First-principles data

CsSnS3, (110) film, about 7 Å thick, with Te for the outermost S by WC → ionization potential (IP) 4.95 eV
In<sub>4</sub>P<sub>2</sub>AsSb (space group Pmm2), phosphorus-site bismuth (Bi<sub>P</sub>) (site 3 of 3), 1 in 8 by HSE06 (remark: doubtful: it includes the strain energy of another functional's geometry) → energy of substitution 0.60 eV
Sc<sub>4</sub>ZrZn (space group P4/mmm), zinc-site gold (Au<sub>Zn</sub>), 1 in 4 by PBEsol → energy of substitution -0.83 eV
MgNbRuAl (space group F-43m) by SOGGA11-X → calculated largest E<sub>g</sub> near the Fermi energy 2.235 eV, calculated energy gap between occupied and unoccupied states 2.235 eV
CdSiP<sub>2</sub> (space group I-42d), cadmium-site molybdenum (Mo<sub>Cd</sub>), 1 in 10 by PBEsol+U → calculated largest E<sub>g</sub> near the Fermi energy 0.518 eV, calculated energy gap between occupied and unoccupied states 0.518 eV; vs lab value: undoped CdSiP2 (chalcopyrite, I-42d): band gap 2.2 eV (298 K)
LaCoNiP<sub>2</sub> (space group I-4m2), (100) surface plane, 7.6 Å film by HSE06 → calculated band gap 0.00 eV
MgHgZn<sub>2</sub>Se<sub>4</sub> (space group I-42m) by AM05 → calculated largest E<sub>g</sub> near the Fermi energy 0.898 eV, calculated energy gap between occupied and unoccupied states 0.898 eV
Cu<sub>2</sub>InSeS<sub>2</sub> (space group Cc), (010) surface plane, 17.4 Å film by r2SCAN+D3(BJ)-ATM → surface formation energy 0.70 J/m²
ScCu2Al (space group Fm-3m), (110) surface, 6.5 Å film by AM05 → surface formation energy 1.84 J/m²
SrS<sub>3</sub> (space group Aea2), (010) surface plane, 16.1 Å film by HISS → ionization potential (IP) 5.95 eV
MgTi<sub>3</sub>C (space group Pm-3m), magnesium-site tin (Sn<sub>Mg</sub>), 1 in 8 by r²SCAN → energy of substitution -1.83 eV
Y<sub>3</sub>Ru<sub>2</sub>Ni (space group P4/mmm), (101) surface plane, 9.6 Å film by r2SCAN+rVV10 → work function φ 3.23 eV
SnS<sub>2</sub> (space group Fd-3m), tin-site iron (Fe<sub>Sn</sub>), 6.25% Fe by DD-r2SCANH (remark: doubtful) → calculated largest E<sub>g</sub> near the Fermi energy 2.128 eV; vs lab value: undoped SnS2 (berndtite, P-3m1): band gap 2.1 eV
ZnSnSbBi (space group R3m) by PBEsol → lowest optical-branch frequency at the BZ center (negative for an imaginary mode) 27.19 cm-1
Mg<sub>2</sub>Rh<sub>2</sub>Si (space group P4/mbm), neutral missing rhodium atom (v<sub>Rh</sub>), 40-atom cell by optB88-vdW → density of states within about 0.4 eV of the Fermi energy 0.392 states/eV per atom
Yb<sub>4</sub>Rh<sub>7</sub>As<sub>6</sub> (space group Im-3m), neutral missing ytterbium atom (v<sub>Yb</sub>), 34-atom cell, from the pure elements by PBEsol (remark: doubtful) → formation energy 3.31 eV
orthorhombic CaTiO<sub>3</sub> (space group Pnma), calcium-site scandium (Sc<sub>Ca</sub>), 1 in 8 by DD-RSH-CAM → calculated energy gap between occupied and unoccupied states 0.000 eV
TaNbMo<sub>2</sub> (space group P4/mmm) by PET-MAD-S 1.6 (machine-learned potential) → volume 16.8 Å³/atom
RhNi4 (space group I4/mmm), (110) surface, 7.2 Å film by HSE06 (remark: doubtful: the run may have ended in a false, metastable or unconverged electronic or spin state) → total magnetic moment per atom 0.91 μ_B/atom
BaMoWO<sub>6</sub> (space group P312) by r²SCAN → formation energy -2.50 eV per atom
V<sub>5</sub>GaAl<sub>2</sub> (space group I4/mmm) by PET-OMat-S (machine-learned potential) (remark: without LO-TO splitting) → highest optical phonon frequency at Γ 391 cm-1
Ca<sub>6</sub>Zn<sub>5</sub>Ga (space group Cmmm), neutral missing zinc atom (v<sub>Zn</sub>) (site 1 of 3), 36-atom cell, from the pure elements by PBEsol → formation energy 0.67 eV
Mn<sub>4</sub>GaAl<sub>3</sub> (space group Pmmm), neutral missing manganese atom (v<sub>Mn</sub>) (next to 8 Al and 4 Mn), 32-atom cell, from the pure elements by PET-OMat-S (machine-learned potential) → formation energy 1.59 eV
Cd<sub>2</sub>ZnSeTe<sub>2</sub> (space group I-4m2), (100) surface plane, 11.0 Å film by rVV10 → ionization potential (IP) 5.30 eV
LaInPo<sub>2</sub> (space group Amm2) by PET-MAD-S 1.6 (machine-learned potential) (remark: without LO-TO splitting) → highest optical phonon frequency at Γ 142 cm-1
SrCu<sub>2</sub>GeS<sub>4</sub> (space group P3<sub>2</sub>21), neutral sulfur on the copper site (S<sub>Cu</sub>), 24-atom cell, from the pure elements by r²SCAN → formation energy 1.73 eV
Pt<sub>7</sub>Zn<sub>2</sub> (space group P-31m) by r²SCAN → crystal density 18.58 g/cc, avg. NN distance r<sub>NN</sub> 2.697 Å, length of lattice vector a 4.792 Å, cell parameter along the c axis 6.726 Å, average distance from Zn to its 12 nearest neighbors 2.731 Å
SrLa2 (space group P-3m1) by SevenNet-0 (machine-learned potential) (remark: without LO-TO splitting) → highest optical phonon frequency at Γ 78 cm-1
Pt<sub>3</sub>PdCoNiSi<sub>6</sub> (space group Pm) by PET-OMat-S (machine-learned potential) → v<sub>t</sub> (polycrystal) 2.483 km/s, Debye temperature from elastic constants 347.1 K
Ta<sub>2</sub>MoRh<sub>9</sub> (space group P4/mmm), neutral missing rhodium atom (v<sub>Rh</sub>) (site 2 of 4), 48-atom cell by PBEsol → density of states within about 0.4 eV of the Fermi energy 0.649 states/eV per atom
InTe-II, indium-site ruthenium (Ru<sub>In</sub>), 1 in 16 by PET-MAD-S 1.6 (machine-learned potential) → energy of substitution 1.15 eV
FeP<sub>4</sub>, (110)-oriented film, about 9 Å thick, with Sb for the outermost P by PBEsol → avg. NN distance r<sub>NN</sub> 2.225 Å, z<sub>max</sub> − z<sub>min</sub> of the atomic positions 8.733 Å, distance from a substituted site to the nearest host atom in the film 2.443 Å